Simulation summary

HSE06 at r2SCAN's lattice run on beta-Si3N4 (space group P63/m), Ti on Si's site next to interstitial H, charge -2, Cs symmetry finished: ⟨d(H–Si)⟩ (defect H, 2 neighbors, 84-site cell, 1 k-point) = 1.749 angstrom